ωB97M-V/SMD//B3LYP-D4 predicts that the second transition state in the aqueous oxidation of the Si-Si bond of Si(OH)3-SiH2OH (a cluster model of silicon) by peracetic acid (3 further explicit waters, etchant at 1 mol/L, multistep oxidation; at this point: Si-O forms, Si-Si breaks and O-O breaks) has a Si-Si WBO (bond to leaving group) of 0.69, an IAO-derived charge of the silicon center of 1.50 e, an IAO charge on the leaving Si of 0.85 e and a forming-bond Si–O Wiberg index of 0.23.

r2SCAN+rVV10//rev-vdW-DF2 gives the reaction CHCHC* → CHC* + CH* on Ru/Si-terminated CsCl-type RuSi(110) precovered with 14.4 Si per nm² (0.97 nm² surface supercell) (remark: the same calculation in rev-vdW-DF2 missed its lab check on clean surfaces' barriers; the surface itself rearranges; an adsorbed state may be short-lived; the barrier may be far too high, as the path may not begin at the reactant's lowest pose; the products may have a lower form, or attract) a reverse E_a relative to isolated adsorbed products of 2.08 eV.

r2SCAN+rVV10 predicts that substitutional Ti (for Sc) at the Al₃Sc(111)‖BLG coincidence interface (solute coverage of one atom per 0.87 nm², surface unit cells matched 3:16, relative rotation 30°, 1.8% and 1.8% strain on graphene) (remark: not checked against measurements; an idealized interface, with no sites tried inside the graphene) has an E_seg,min (from a substitutional site in bulk Al₃Sc, negative if bound) of -0.24 eV.

rev-vdW-DF2 predicts that B absorbed interstitially just beneath the Ti₅Si₃(0001) surface with Si/Ti termination (areal boron concentration 2.1 nm⁻², lowest-energy configuration with the atom 2.15–4.3 Å below the surface) has a z(B) − z(top atoms of clean surface) of -3.84 Å, a B–Ti nearest-neighbour distance of 2.22 Å and a Bader net atomic charge Q(B) of -1.61 e.

LAK on r2SCAN geometries gives a Zn atom (bonded to 5 O; 3.77 Å from the defect) at an O vacancy (charge 0; the missing O was bonded to 3 In; nearest metals In at 1.8 Å, In at 1.9 Å, In at 2.2 Å, Zn at 3.4 Å and Zn at 3.5 Å) in amorphous In-Zn oxide (In:Zn = 5:1) (remark: such values missed their lab check; a learned potential made the glass; it may ionize in a larger cell; includes a lasting rearrangement of the glass) an electric quadrupole interaction constant C_Q(⁶⁷Zn) of -21.1 MHz.

PBEsol ΔSCF on r2SCAN+rVV10 geometries predicts that an N atom (bonded to 2 C and Hf; one of 2 alike) of intact adsorbed HfCp(NMe2)3 on (001)-oriented monoclinic HfO₂ after surface hydroxylation (7.6 × 10¹⁴ OH/cm² in bridging sites) (adsorbed at a surface density of 0.95 × 10¹⁴ per cm²) (remark: not checked against measurements; partly dissociated, with a bond stretched by over 18%; at best metastable, as a reacted form is lower) has a N 1s CLS referenced to N bonded to 2 C and Hf in free CpHf(NMe2)3, average of 3 like atoms of -0.43 eV.

rev-vdW-DF2 gives CH3CH(CH3)OH adsorbed on Rh(111) precovered with 9.9 F per nm² (1.01 nm² cell) (remark: this method missed its lab check on clean surfaces) an E_ads (negative if bound) of -1.60 eV and an adsorption energy relative to that on the clean surface (positive = destabilized) of -0.78 eV.

r2SCAN+rVV10 gives the band of the Si-N stretch of NH2 bonded to Si (2 modes per cell) at the reacting site after the step N-H* + Hf(NMe2)4 → N-Hf(NMe2)3* + HNMe2 on amorphous Si₃N₄ surface carrying 4.3 × 10¹⁴ NH₂/cm² and 4.3 × 10¹⁴ NH/cm² (1.2 nm² supercell) (remark: not checked against measurements; one small patch, and a learned potential made the glass; the product may have lower forms) a surface-normal component of the infrared intensity per cell of 29 km/mol.

CCSD(T)//ωB97X-D3(BJ) gives the ligand redistribution TaHF₄(g) + SiH₄(g) → TaH₂F₃(g) + SiH₃F(g) (remark: not checked against measurements; its basis overbinds saddles with such heavy atoms, so the barrier is probably too low) a singlet TS enthalpy relative to isolated reactants (T = 298 K) of 78.5 kJ mol⁻¹.

PBEsol predicts that interstitial F diffusion along the Σ3 (111)[11̄0] symmetric tilt boundary of CsCl-type IrAl (remark: not checked against measurements; some host atoms leave their sites in the lowest form) has an activation energy for migration along [11̄0] of 1.01 eV, an activation energy for migration along [112̄] of 1.01 eV, a minimum migration barrier over directions, relative to the bulk value of 0.62 eV and a migration barrier in the easiest direction minus the bulk's, plus the segregation energy of -2.85 eV.

r2SCAN+rVV10 predicts that the reaction Ga(CH3)3(g) → Ga(CH3)2* + CH3* (dissociative adsorption; Ga(CH3)2 goes to the As atom and CH3 to the Ga atom) at two bonded surface atoms (bare Ga and bare As) on bare In₀.₅Ga₀.₅As(110) surface (surface cell area 1.46 nm²) (remark: not checked against measurements; one random arrangement of the alloy) has an adsorption energy before reaction (negative if bound) of -1.05 eV and a ΔE_rxn from the separated reactants to the product of -1.34 eV.

HSE06 predicts that substitutional Fe on the Ta site (Fe_Ta) in ferroelectric LiTaO₃ (remark: less sure for a partly filled d or f shell; a charge may not be stable; an unsure finite-size correction; the carriers may be the host's own; the host's gap is unsure; this method missed its lab check) has a (5+/4+) charge transition level above the VBM of 0.15 eV and a (5+/4+) charge transition level below the CBM of 5.28 eV.

RPBE//r2SCAN+rVV10 gives the reaction Hf* + 4 F* + 2 N2H4(g) → Hf vacancy + HfF4(N2H4)2(g) at a top Hf atom (originally bonded to 6 F) on HfF₄ (100) (surface unit cell of 1.52 nm²) (remark: not checked against measurements) an overall reaction energy per atom removed of -0.52 eV.

HISS predicts that (O₂)_i in a-GaZnO (Ga:Zn = 2:1) (mean across sites adjacent to voids) (remark: a learned potential made the glass; not checked against measurements; it may sooner change its charge at most sites; a lower hop is often missed; one hop doesn't show how mobile it is) has a minimum energy barrier for one O₂ hop to another site at charge 0 of 1.61 eV.

r2SCAN gives V_O with added H near the a-ZrO₂/a-Al₂O₃ interface (a-ZrO₂ side of interface 1, d = 5.4 Å) (remark: one site in one model; the passivant doesn't stay bonded at the defect; includes a wider rearrangement of the stack; the same calculation in HSE06 missed its lab check) a (+3/+1) charge transition level above the VBM of amorphous ZrO₂ of 2.28 eV.

HSE06 on r2SCAN geometries predicts that an O atom (bonded to 1 In, 1 Ga and 1 Zn; to 1 In, 2 Ga and 1 Zn without the defect; 2.70 Å from the defect) at interstitial H (charge -1; as H on metal; nearest metals Zn at 1.6 Å, In at 1.9 Å, Zn at 2.5 Å, Ga at 3.5 Å and Ga at 3.5 Å) in am-InGaZnO₄ (remark: such values missed their lab check; a learned potential made the glass; usually not the lowest form at this charge; the sign means little, as η is near 1) has a ¹⁷O NMR quadrupolar coupling parameter C_Q of 4.39 MHz.

RPBE ΔSCF on r2SCAN+rVV10 geometries gives a C atom (bonded to 3 H and Si; one of 2 alike) of intact adsorbed SiMe2Cl2 on pristine Ir(111) (adsorbed at a surface density of 0.98 × 10¹⁴ per cm²) (remark: its lab check passed, but had no case like this; at best metastable, as a reacted form is lower) a C 1s binding energy (referenced to the Fermi level, calibrated to one measured line) of 283.99 eV.

HSE06-D3(BJ)//r2SCAN+rVV10 gives the reaction O-H* + Sn(OMe)4 → O-Sn(OMe)3* + MeOH (first ligand exchange) on (101) surface of α-cristobalite SiO₂ with 4.9 Q³ silanols per nm² (1.63 nm² surface cell) a vacuum-referenced LUMO level of the slab after the step and desorption of any gaseous product of -2.50 eV.

PBEsol on HSE06 geometries predicts that Ru on Si's site in 3C-SiC (F-43m) (3C polytype, charge +1, spin 1/2, about D2d symmetry, nucleus: C with 3 Si at 1.90 to 1.92 Å and 1 Ru at 1.96 Å, 1.96 Å from the atom with the most spin, mean of 4 alike) has an A_iso(¹³C) of -6.06 MHz, a ¹³C anisotropic hyperfine parameter b (A∥ = a + 2b) of 3.64 MHz and a spin-up minus spin-down electron count in the atom's Voronoi cell of 0.036 electrons.

ωB97M-V//r2SCAN+rVV10 gives the reaction Co* + 2 Cl* + 2 HNMe2(g) → Co vacancy + Co(NMe2)2(g) + 2 HCl(g) at a top Co atom (originally bonded to 5 Cl) on CoCl2(10-14) (1.49 nm² cell) (remark: r2SCAN+rVV10 missed its lab check on which materials etch) an overall reaction energy per atom removed of 5.53 eV.

PBEsol on HSE06 geometries gives substitutional F on the O site adjacent to H at an interstitial site (F_O–Hᵢ) in cubic Y₂O₃ (Ia3̄) (charge -1, spin 1/2, about C1 symmetry, nucleus: Y with 5 O at 2.20 to 2.34 Å and 1 F at 2.35 Å, with the most spin) (remark: hardly checked against measurements for such a metal; the orbital term is left out, and may be large; the isotropic part lacks core polarization) a ⁸⁹Y Fermi contact coupling a_iso of -57.0 MHz and a ⁸⁹Y dipolar hyperfine coupling constant T (A∥ = A_iso + 2T) of -2.45 MHz.

rev-vdW-DF2//r2SCAN+rVV10 gives the reaction Fe(py)* + 2 Cl* → Fe vacancy + FeCl2(py)(g) (py = pyridine) at a top Fe atom (originally bonded to 5 Cl) on FeCl2(10-14) (1.50 nm² cell) (remark: not checked against measurements; includes a rearrangement of the surface; its electronic state is in doubt; the vacancy's form may be peculiar to r2SCAN+rVV10) an E_des(etch product) of 1.28 eV.

r2SCAN+rVV10 gives one Cs atom on suspended single-layer 1H-MoTe₂ with one O substituting for Te on the upper side (at the saddle point for penetration through the sheet) a nearest-neighbor Cs–Mo distance of 3.06 Å and an E_def of the sheet of 5.63 eV.

BEEF-vdW on rev-vdW-DF2 geometries predicts that an ordered monolayer of the carboxylic acid C5H10O2 (R-COOH → RCOO* + ½ H2, R = butyl) on pristine Ti(0001) (Γ = 5.39 molecules nm⁻², 2/cell) (remark: not checked against measurements; r2SCAN+rVV10's magnetism here may be an artefact) has a substrate workfunction (WF) before SAM deposition of 4.53 eV.